DFT results

La2YGaN [P4/mmm, #123], neutral N vacancy defect (VN), 30-atom supercell, referenced to the pure elements; HSE06 (remark: doubtful: it includes the strain energy of another functional's geometry); ΔEf 4.1 eV
Sn2BiSb3Te8 [Cm, #8], neutral Sn-on-Te antisite defect (SnTe) (site 7 of 8), 42-atom supercell, referenced to the pure elements; LDA (remark: doubtful: it includes the strain energy of another functional's geometry); ΔEf 1.3 eV
Ti5Nb3C4 [Cm], neutral Ti vacancy (site 3 of 4), 24-atom cell, from the pure elements; r2SCAN; ΔEf 4.3 eV
Mg3ZnO4 [Imm2, #44], neutral O vacancy defect (VO) (site 1 of 3), 32-atom supercell, referenced to the pure elements; HSE06; ΔEf 5.2 eV
LaScZn4 [F-43m, #216], neutral Zn-on-Sc antisite defect (ZnSc), 24-atom supercell, referenced to the pure elements; PBEsol; ΔEf 0.7 eV
KTiPSe5 [P-1], neutral P-on-Se antisite (site 4 of 4), 32-atom cell, from the pure elements; MACE-MPA-0 (machine-learned potential); ΔEf 1.2 eV
GaAl3As2Sb2 [R3m, #160], neutral Ga-on-Sb antisite defect (GaSb) (next to 3 Al and 1 Ga), 32-atom supercell, referenced to the pure elements; SG4 (remark: doubtful); ΔEf 1.2 eV
TiSnSe2Te2 [P2/m], neutral Sn-on-Ti antisite, 24-atom cell, from the pure elements; MACE-MPA-0 (machine-learned potential) (remark: doubtful: it includes the strain energy of another functional's geometry); ΔEf 2.2 eV
MgLa2CBi [P4/mmm, #123], neutral Mg vacancy defect (VMg), 40-atom supercell, referenced to the pure elements; r2SCAN (remark: doubtful); ΔEf 0.5 eV
Mg5ZnGa4 [P4/mmm, #123], neutral Zn vacancy defect (VZn), 40-atom supercell, referenced to the pure elements; PET-OMat-S (machine-learned potential) (remark: doubtful: it relaxed to a cell whose proportions differ from the given one's by over 8%); ΔEf 0.4 eV
V3Au2 [I4/mmm], neutral V vacancy (8-fold site), 25-atom cell, Au-rich; HSE06 (remark: doubtful: it includes the strain energy of another functional's geometry); ΔEf 2.6 eV
ScAsS [P4/nmm, #129], neutral Sc vacancy defect (VSc), 48-atom supercell, referenced to the pure elements; SOGGA11 (remark: doubtful: it includes the strain energy of another functional's geometry); ΔEf 6.8 eV
BaSrGeO4 [P21/m], neutral O interstitial, 28-atom cell, from the pure elements; r2SCAN; ΔEf 0.8 eV
Ba3Hf2MoO9 [P-3m1, #164], neutral O vacancy defect (VO) (next to 1 Hf and 1 Mo), 30-atom supercell, referenced to the pure elements; BLYP (remark: doubtful: it includes the strain energy of another functional's geometry); ΔEf 6.1 eV
NiCuAl2 [Cm, #8], neutral Al vacancy defect (VAl) (next to 9 Al and 3 Ni), 36-atom supercell, referenced to the pure elements; PBEsol; ΔEf 1.5 eV
VPd14Ga [P4/mmm, #123], neutral Pd vacancy defect (Va_Pd) (site 3 of 5), 32-atom supercell, referenced to the pure elements; BEEF-vdW (remark: doubtful: it includes the strain energy of another functional's geometry); ΔEf 1.2 eV